1. hydroxylated monoclinic HfO2(-111), with 2.3 terminal OH and 2.3 bridging OH per nm², band of the symmetric Si-Cl stretch of Cl bonded to Si (mixed with the Hf-O stretch of O bonded to Hf and Si; Si-Si stretch of Si bonded to three Cl and Si; the higher in wavenumber of 2 such; one mode per cell) at the reacting site after the step O-H* + Si2Cl6 → O-Si(SiCl3)Cl2* + HCl (SiCl3 = trichlorosilyl), 1.3 nm² cell: DFT-PBEsol (remark: not checked against measurements; the product may have lower forms) surface-normal component of the infrared intensity per cell 120 km/mol
2. AlN, Mn_Al, charge +2, spin 1, about C3v symmetry, nucleus: Al with 4 N at 1.86 to 2.00 Å, 3.1 Å from the atom with the most spin, mean of 3 alike: r²SCAN on HSE06 geometries ²⁷Al quadrupolar coupling constant 10.7 MHz, spin density integrated over the atom's Voronoi cell 0.007 electrons